crystal, space group, method, result
AgAu4Sb, Cmmm, r2SCAN, permittivity at 633 nm (ε1) -12; permittivity at 633 nm (ε2) 24
Ti3AlC2, P63/mmc, r2SCAN, states at the Fermi level 0.28 per eV per atom